DFT results

At the r2SCAN+rVV10 level, the ligand transfer F* + AlCl(CH3)2 → Cl* + AlF(CH3)2, which hands Cl to a top Si atom (originally bonded to 3 O and 1 F) on α-cristobalite SiO₂(101) at a surface fluorine density of 4.9 nm⁻² (surface unit cell of 1.63 nm²) shows a length of the new Cl-Si bond in the product of 2.01 Å.
At the LAK ΔSCF on r2SCAN geometries level, an O atom (of a hydroxyl; neighbours Zn at 2.05 Å (which has 4 O), In at 2.15 Å (4 O), Zn at 2.24 Å (5 O); H at 0.974 Å; 0.97 Å from the defect) at interstitial H (charge -1; as a hydroxyl; nearest metals Zn at 2.4 Å, Zn at 2.5 Å, In at 2.5 Å, Zn at 2.5 Å and In at 2.9 Å) in amorphous 5:1:6 indium-gallium-zinc oxide (remark: a learned potential made the glass; metals trap two of the electrons, and in HSE06 such forms are almost never as stable as charge +1; includes a lasting rearrangement of the glass; without the cell's charged background, about 0.2 eV higher per unit of positive charge) shows a core-level O 1s binding-energy shift (relative to its element's mean in the defect-free film) of 2.12 eV.
At the r2SCAN + Boltzmann transport with a constant mean free path level, cubic Li₂IrIn (space group F-43m, cubic) (cell and coordinates from the r²SCAN meta-GGA) (remark: this method missed its lab check; the mean Hall coefficient's sign depends on the scattering that is assumed; the bands' parts of the mean Hall coefficient nearly cancel, so unequal scattering could change even its sign) shows an ordinary weak-field Hall coefficient at 295 K (negative if electron-like) of -0.570 ×10⁻¹⁰ m³/C.
According to transition-state theory on rev-vdW-DF2//r2SCAN+rVV10, the reaction O-H* + MoO2Cl2 → O-MoO2Cl* + HCl at a full inhibitor layer of (dimethylamino)trimethylsilane (bound by SiMe3(NMe2) + H* → SiC3H9* + C2H7N; 3.9 per nm²) on a-Ta₂O₅ with a surface OH coverage of 4.7 per nm² (cell footprint 1.27 nm², gas pressure set to 10 Pa) (remark: not checked against measurements; from a constrained structure, not a true saddle; one patch of a glass that a learned potential made; the constraint may raise the top; the slab has a lower form; the true top may be higher; with estimated vibrations) has a Arrhenius activation energy of the reaction from the adsorbed state (400 °C) of 2.59 eV, a log10 of the rate constant of the reaction from the adsorbed state in s⁻¹ (400 °C) of -8.6 and a log10 of the reaction probability per collision (400 °C) of -23.5.
At the r2SCAN+rVV10 level, a shorted capacitor of tetragonal (P4mm) BaTiO3 (001) between RuO2-ended SrRuO3(001) electrodes (17 cation planes thick, ending in BaO, cubic perovskite SrRuO3 strained to fit the film, abrupt single-domain model, with Ca in place of all the outermost cations at its top interface, polarized away from the top interface) (remark: not checked against measurements; sensitive to spin; a band edge is near the Fermi level in r2SCAN+rVV10, so carriers may spill into the film; sensitive to spin in the reference capacitor) shows a shift of the top interface's electron barrier from the stoichiometric interface's of -0.01 eV.
At the PBE0-D3(BJ) level, gaseous GeEt shows a dipole moment of 0.91 D, a HOMO energy of -4.78 eV, a computed HOMO-LUMO gap of 2.13 eV, a zero-point energy of 164.5 kJ/mol, a standard entropy at 298 K of 305 J/(mol K) and a harmonic wavenumber of the strongest infrared band of 3031 cm-1.
At the r2SCAN+rVV10 level, the reaction Mo(CO)6 → Mo(CO)5* + CO at a full inhibitor layer of trichloro(propyl)silane (bound by Si(nPr)Cl3 + H* → SiC3H7Cl2* + HCl; 2.7 per nm²), less one molecule per cell, on a-Al₂O₃ with a surface OH coverage of 7.2 per nm² (1.11 nm² surface unit cell) (remark: not checked against measurements; an unconfirmed saddle; one patch of a glass that a learned potential made; the slab has a lower form) shows a transition-state energy (relative to the separated reactants) of 0.67 eV and an activation barrier (from the adsorbed state) of 1.50 eV.
At the LAK with a full core hole on r2SCAN geometries level, an O atom (neighbours In at 2.11 Å (which has 5 O), In at 2.14 Å (6 O), In at 2.18 Å (5 O); 2.56 Å from the defect) at an O vacancy (charge +2; the missing O was bonded to 1 In, 2 Ga and 1 Zn; nearest metals In at 2.2 Å, Ga at 2.2 Å, Ga at 2.4 Å, Zn at 3.1 Å and Ga at 3.2 Å) in amorphous 4:2:3 indium-gallium-zinc oxide (1 eV broadening applied, energy calibrant: measured ZnO peak) (remark: not checked against measurements; a learned potential made the glass; the structure isn't a minimum in HSE06) shows a peak cross-section of the O K-edge absorption (1st of 2 peaks) of 1.20 Mb and a peak cross-section of the O K-edge absorption (2nd of 2 peaks) of 0.75 Mb.
At the harmonic transition-state theory on rev-vdW-DF2 level, Co(CO)(NO)* → Co(NO)* + CO* on Co(0001) (remark: this method missed its lab check on barriers; a ligand is bound by another atom than usual) shows a log10 of the forward rate constant in s⁻¹ (200 °C) of 9.6, a log10 of the forward rate constant in s⁻¹ (300 °C) of 10.2, a log10 of the forward rate constant in s⁻¹ (400 °C) of 10.7 and a log10 of the backward rate constant in s⁻¹ (300 °C, per site at unit coverages) of 11.5.
At the PBE0-D3(BJ)//ωB97X-D3(BJ) level, the gas-phase dissociative electron attachment e⁻ + cyclohexene → C6H9 (SMILES [CH]1C=CCCC1) + H⁻ (remark: not checked against measurements) shows a thermochemical threshold energy at 0 K of 2.76 eV.
According to DFT-r2SCAN, an extra Mo atom in silicon-rich hydrogenated amorphous silicon nitride (SiN:H) with 13% H (charge +3, mean over cells' lowest sites) (remark: the glass is a bond-switching model; charge or spin leaves the guest in some cells; an electronic state is unsure) has a net spin moment of 1 μB.
At the r2SCAN+rVV10 level, one Bi atom on an unsupported 1H-MoS₂ monolayer in which a single Mo is replaced with Nb (saddle-point geometry for through-sheet diffusion) shows a distance from the sheet's mid-plane of 0.24 Å, a Bader charge of Bi of 0.71 e, a Hirshfeld moment of Bi of 0.00 μB, a net spin moment of 0 μB, a shortest Bi-S distance of 2.48 Å and a shortest Bi-Nb distance of 2.82 Å.
At the ωB97M-V//ωB97X-D3(BJ) level, the gas-phase dissociative ionization e⁻ + WO(OMe)2 → W(OMe)2⁺ + O + 2 e⁻ (remark: not checked against measurements) shows a thermochemical threshold energy at 0 K of 13.98 eV.
At the B2GP-PLYP-D3(BJ)//ωB97X-D3(BJ) level, the gas-phase dissociative electron attachment e⁻ + iPr-fmd → (CH3)2CHNCHNC(CH3)2 + H⁻ (parent molecule: the neutral radical of the N,N'-diisopropylformamidinato ligand) (remark: not checked against measurements) shows a thermochemical threshold energy at 0 K of 0.76 eV.
According to r2SCAN+rVV10, the ligand transfer F* + Hacac → acac* + HF, which hands acac to a top Al atom (originally bonded to 4 F and 2 O) on amorphous-phase AlOF (surface unit cell of 1.39 nm²) (remark: not checked against measurements; one site of one small amorphous model; other bonds change too; the product has a lower form; the starting site has a lower form) has a reaction energy (from the separated reactants to the separated products) of 0.22 eV.
At the ωB97M-V/SMD//B3LYP-D4 with 12 explicit outer waters level, the neutral complex [Ge(C₂H₃O₂)(C₂H₄O₂)(OH)₃] in water (trigonal bipyramidal, singlet, ligand bound by 2 carboxyl O, protonated at carboxyl O; ligand, in any protonation state: acetate) shows a total intrinsic atomic orbital charge on the outer waters of -0.03 e.
At the DFT-HSE06 level, Cu on Si's site in diamond cubic Si (space group Fd-3m) (in its lowest form at each charge) (remark: the spin is unsure) shows a transition level above the valence band top at a hydrostatic volume change of -1.5% (0/-1) of 0.456 eV, a transition level above the valence band top at a hydrostatic volume change of +1.5% (0/-1) of 0.471 eV, a transition level above the valence band top at -2% biaxial strain in the (001) plane in the most favourable orientation (0/-1) of 0.487 eV, a transition level above the valence band top at +2% biaxial strain in the (001) plane in the most favourable orientation (0/-1) of 0.241 eV and a transition level above the valence band top at -1% strain under uniaxial stress along [110] in the most favourable orientation (0/-1) of 0.446 eV.
At the HSE06 on r2SCAN+rVV10 geometries level, Hf-doped layered hexagonal Al₀.₆₇Sc₀.₃₃N with charge-compensating cation vacancies (Hf on 18.8%, vacancies on 6.25% of cation sites), layers held flat (unstressed, disorder represented by a single Al₂₀Sc₁₆Hf₉N₄₈ quasirandom cell) (remark: not checked against measurements) shows an energy relative to the wurtzite phase of 14.9 meV per formula unit.
At the r2SCAN + transition-state theory with r2SCAN vibrations level, hexagonal Ti₅Si₃ (space group P6₃/mcm, hexagonal) (0.2 at.% Ti-rich) (remark: this method missed its lab check on diffusion in compounds; uses lower magnetic states in which it wasn't relaxed; a lower path may exist) shows a Arrhenius activation energy at 300 °C of the net-transport (not tracer) diffusivity of whole formula units (along c) of 3.20 eV, a log10 of the net-transport (not tracer) diffusivity of whole formula units in cm²/s at 100 °C (along c) of -46.3, a log10 of the net-transport (not tracer) diffusivity of whole formula units in cm²/s at 300 °C (along c) of -31.4, a log10 of the net-transport (not tracer) diffusivity of whole formula units in cm²/s at 400 °C (along c) of -27.2, a prefactor of the net-transport (not tracer) diffusivity of whole formula units (along c) of 0.0006 cm²/s and an activation volume of the net-transport (not tracer) diffusivity of whole formula units (along c) of 0.63 atomic volumes.
At the r2SCAN+rVV10 level, a free-standing (011) film of 8 cation layers cut from polar orthorhombic (Pca21) ZrO2 (polar axis c, with 3 × (O added as a peroxide) on each face per 38 Å² cell) (remark: not checked against measurements; includes the effect of the field from its faces' net charge) shows an excess energy per surface area (mean of both faces, relative to the crystal and free O2 at 0 K) of 2.383 J/m² and an energy relative to the bulk monoclinic (P21/c) phase and free O2 at 0 K of 738.2 meV per cation.
According to scalar-relativistic r2SCAN, an isolated neutral F–Os atom pair (screened-to-unscreened ratio of the internuclear potential, for the lowest state found) (remark: not checked against measurements; lacks spin-orbit coupling, which matters here) has a screening function (1.4 Å apart) of 0.000269, a screening function (1.5 Å apart) of -0.000246 and a screening function (1.6 Å apart) of -0.000561.
According to DFT-r2SCAN, an O atom (bonded to 1 In and 2 Zn; to 2 In and 3 Zn without the defect; 1.60 Å from the defect) at interstitial H (charge -1; as a hydroxyl; nearest metals Zn at 2.3 Å, In at 2.5 Å, In at 2.6 Å, In at 2.8 Å and In at 2.8 Å) in amorphous In-Zn mixed oxide with a molar In-to-Zn ratio of 1:1 (remark: not checked against measurements; a learned potential made the glass; metals trap two of the electrons, and in HSE06 such forms are almost never as stable as charge +1; includes a lasting rearrangement of the glass; without the cell's charged background, about 0.2 eV higher per unit of positive charge; with the core hole its sign may differ) has an initial-state O 1s binding-energy shift (relative to its element's mean in the defect-free film) of -0.32 eV and an initial-state O 1s binding-energy shift (relative to the same atom without the defect) of -0.42 eV.
At the PBEsol at r2SCAN's lattice level, the complex formed by a Na-on-Zn substitution and an interstitial H atom (Na_Zn–Hᵢ) in wurtzite ZnO (Cs-symmetric defect, net charge 0) shows a bond length H-O (at the defect) of 0.990 Å and a distance H···O (to the nearest acceptor that the defect's H faces) of 2.131 Å.
At the r2SCAN+rVV10 level, the ligand transfer F* + Sn(acac)2 → acac* + SnF(acac), which hands acac to the added Al atom (originally bonded to 5 F) on (01-12) face of α-AlF₃ after addition of one AlF₃ formula unit (surface unit cell of 1.92 nm²) (remark: not checked against measurements; the product has a lower form) shows a reaction energy (from the separated reactants to the separated products) of -0.48 eV and a desorption energy of the gaseous product of 1.62 eV.